Simulation summary

Formula & Symmetry & System & Theory & Remark & Result \\
\hline
Rb2ZrCl6 & R-3 & +3.6% biaxial strain in the (11-20) plane, other dimensions held & r²SCAN+D3(BJ) & doubtful: a control may not isolate what it is meant to, or may not be quite as described & strain energy 7.891 meV atom⁻¹; average in-plane normal stress (+ tensile, − compressive) 1.082 GPa \\
CrAsSiO & P4/nmm, No. 129 & - & CHGNet 0.3.0 (machine-learned potential) & doubtful: it relaxed to a cell whose proportions differ from the given one's by over 8% & minimum optical phonon frequency ω$_{min}$ at the Γ point (imaginary modes negative) -56.64 cm-1 \\
K$_2$ScInO$_4$ & P2/m, No. 10 & cell parameters taken from K$_2$TlInO$_4$ & evGW0@r²SCAN & - & theoretical E$_g$^dir 4.662 eV \\
Hf$_2$TiN$_2$ & R$\bar{3}$m, No. 166 & cell parameters taken from Hf$_2$ZrN$_2$ & r²SCAN & - & mean nearest-neighbor separation 2.251 Å; average distance from the Ti site to its 6 nearest neighbors 2.244 Å \\
RaCu$_2$Cl$_6$ & Immm, No. 71 & - & GGA-PBEsol & - & mean atomic volume 24 Å^3/atom \\
BaHfV2O8 & P-3m1 & - & LDA & - & theoretical energy gap 3.0 eV \\
Zr$_2$TiN$_3$ & Immm, No. 71 & - & HSE & - & mean atomic volume 11 Å^3/atom \\
LaYGaAl & F-43m & - & GGA-PBEsol & - & Θ$_D$ (elastic) 297.7 K \\